* hafnium silver antimonide (Hf6AgSb2), (10-10) slab, slab thickness of about 13 Å, indexed in the ordered cell, Hf atoms nearest the surface replaced with Sc: DFT-HSE06 E_vac − E_F 3.68 eV
* Y-Ag-Al compound Y3Ag2Al [No. 164], (10-10) face, d_slab = 17.5 Å: DFT-r2SCAN E_vac − E_F 2.97 eV
* Bi2Se3 [R-3c], (0001) surface, 13.0 Å film: HSEsol computed energy band gap 1.34 eV; vs expt.: bulk Bi2Se3 (tetradymite, R-3m): band gap 0.27 eV (298 K)
* Au4In5Sn3 [I-42m]: DFT (LDA) N(E) within ~0.4 eV of E_F 0.358 states/eV per atom